Q: What does PET-OMat-S (machine-learned potential) give for Y2CoNi3Si4 [P-4m2] ((100) plane strained biaxially by +1.5%, remaining dimensions unchanged)?
A: The energy difference ΔE with respect to the unstrained lattice is 6.389 meV/atom and the mean in-plane stress σ∥ (positive = tensile) is 4.473 GPa.

Task: estimate the PBEsol+DMFT result for Co3Mn2Pd2Ni [P-4m2].
Answer: largest lasting magnetic moment of any d shell in the paramagnetic regime 3.724 Bohr magnetons and largest instantaneous d-electron local moment 3.845 Bohr magnetons

Task: estimate the DFT-PBEsol result for kyanite (Al2SiO5) [P-1] (+3% axial strain in the [010] direction).
Answer: hole effective mass mh* harmonically averaged over directions 2.878 m0, energy difference ΔE with respect to the unstrained lattice 7.409 meV/atom and uniaxial stress (tension positive) 8.758 GPa

Q: What does OFR2 give for TaCo2 [Fd-3m]?
A: The density of electronic states g(E) within roughly 0.2 eV on either side of the Fermi level is 1.303 states/eV per atom, the spin polarization around the Fermi energy is -22.96 % and the largest on-site spin moment is 0.349 Bohr magnetons.

Task: estimate the DFT (r2SCAN) result for CsRbAu2SSe [Amm2].
Answer: average electron effective mass 0.31 m0

Q: What does DFT (r2SCAN) give for Sr4AgAuO6 [Cmcm] (20 GPa)?
A: The V/N is 13.5 A^3/atom.

Q: What does DFT-PBEsol give for SrPt2B2 [Fddd]?
A: The V/N is 15.8 A^3/atom.

Task: estimate the DFT (LDA) result for C2H6Se6 [P21/c].
Answer: average electron effective mass 1.29 m0

Task: estimate the SG4 result for TiAgAl [P63/mmc].
Answer: V/N 16.2 A^3/atom

Q: What does DFT (r2SCAN) give for NbTa3C2 [C2/m] (-1.5% biaxial strain in the (001) plane)?
A: The V/N is 13.6 A^3/atom.

Q: What does MACE-MPA-0 (machine-learned potential) give for Hf2Nb2Ge3 [R-3m]?
A: The lowest optical-branch frequency at the BZ center (negative for an imaginary mode) is 79.84 cm⁻¹.

Q: What does rev-vdW-DF2 give for Ge3Cl2Br4 [P-3m1]?
A: The V/N is 28.2 A^3/atom.

Q: What does DFT-PBEsol give for FeO2I [C2/m]?
A: The density of electronic states g(E) within roughly 0.4 eV on either side of the Fermi level is 0.789 states/eV per atom and the largest on-site spin moment is 3.630 Bohr magnetons.

Task: estimate the DFT (r2SCAN) result for Pb2ScBiO6 [R-3].
Answer: V/N 14.2 A^3/atom

Task: estimate the HSE06+D3 result for C7H7IN2Se [P-1] (2 GPa).
Answer: length of lattice vector a 5.110 angstrom, unit cell dimension b 8.651 angstrom, c lattice constant 9.545 angstrom, mass density 2.609 g/cm^3, average distance from each atom to its closest neighbor 1.208 angstrom and average distance from the Se site to its first coordination shell 1.848 angstrom

Q: What does hybrid DFT (HSE06) give for SrPbGe2O6 [Fm-3m]?
A: The V/N is 11.1 A^3/atom.